DFT results

| Compound | Space group | Functional | Shortest Ta–X distance (X in the first shell) [Å] | Longest Ta–neighbour distance in the first coordination sphere [Å] |
|---|---|---|---|---|
| TaPt2Se3Te3 | Cm, monoclinic | r²SCAN+D3(BJ) | 2.454 | 2.836 |